InSbTe3 in No. 62 was studied in HISS, where its CBM effective mass equals 0.32 m_e. Within PBEsol+D3, NaAgC2 in No. 123 is found to have a CBM effective mass of 0.37 m_e. Ba2SrLaRuZnO8 in Amm2 was studied in DFT-PBEsol (remark: doubtful), where its CBM effective mass equals 2.37 m_e. Mg4WTe3O16 in No. 5 was studied in BEEF-vdW, where its CBM effective mass equals 0.55 m_e. Within DFT (LDA), HfSnS4 in No. 15 is found to have a CBM effective mass of 0.59 m_e. KAuCl2 in No. 194 was studied in WC, where its CBM effective mass equals 0.65 m_e. Within DFT-PBEsol, Zr2TiSnO8 in No. 51 is found to have a CBM effective mass of 0.93 m_e. Ti2N2S in No. 36 was studied in DFT-r2SCAN, where its CBM effective mass equals 0.95 m_e. Ag2Ga2SO3 in No. 5 was studied in optPBE-vdW, where its CBM effective mass equals 0.15 m_e. In3Ga5Se4S4 in No. 6 was studied in HISS, where its CBM effective mass equals 0.26 m_e. Al2AsSb in P3m1 was studied in DFT-r2SCAN, where its CBM effective mass equals 0.22 m_e. Sr2MoWO8 in I-4m2 was studied in DFT-r2SCAN, where its CBM effective mass equals 1.35 m_e. Within WC, MgIn2SeSTe2 in P1 is found to have a CBM effective mass of 0.15 m_e. Within rVV10, Zr4Se2TeS5 in Cm is found to have a CBM effective mass of 0.65 m_e. SrCaHgP2 in No. 36 was studied in r2SCAN+D4, where its CBM effective mass equals 0.18 m_e. Within DFT-r2SCAN, platinum triiodide (PtI3) in No. 15 is found to have a CBM effective mass of 0.40 m_e. Li2MgZrSe2S2 in P2/m was studied in DFT (LDA), where its CBM effective mass equals 0.30 m_e. zirconium nitride iodide (ZrNI) in No. 129 was studied in rev-vdW-DF2 (remark: doubtful), where its CBM effective mass equals 1.49 m_e. PbCl3 in No. 225 was studied in GLLB-SC, where its CBM effective mass equals 0.27 m_e. Within r2SCAN+D3(BJ), PbZnTe2 in No. 160 is found to have a CBM effective mass of 0.34 m_e. Within LAK, an ultrathin sheet of CdAt2 in No. 166 (3-layer slab) is found to have a CBM effective mass of 0.15 m_e. Within DFT-HSE06, CdSnPAs in No. 24 is found to have a CBM effective mass of 0.05 m_e. Within DFT-PBEsol, MgCd3Se2Te2 in No. 8 is found to have a CBM effective mass of 0.08 m_e. Within HISS, AuAlSeS in No. 8 (remark: doubtful) is found to have a CBM effective mass of 0.30 m_e. HfSn2GeO8 in No. 65 was studied in DFT-PBEsol, where its CBM effective mass equals 0.27 m_e. Within DFT (LDA), a sheet of HfTeHI in R3m (2 layers) is found to have a CBM effective mass of 0.99 m_e. H3CdSI3 in No. 1 was studied in GAM, where its CBM effective mass equals 0.29 m_e. SrCrMn2F8 in Cmmm was studied in DFT-PBEsol (remark: not the ground state), where its CBM effective mass equals 0.66 m_e. Within optB88-vdW, an ultrathin sheet of Mg2SeI2 in No. 166 (3-layer slab) is found to have a CBM effective mass of 0.32 m_e. Within mBEEF, MoWOsTe4 in P-1 is found to have a CBM effective mass of 0.75 m_e. Al3GaC3 in No. 6 was studied in DFT-r2SCAN (remark: doubtful), where its CBM effective mass equals 0.28 m_e. Within TASK, LiLuTe2 in No. 164 is found to have a CBM effective mass of 0.48 m_e.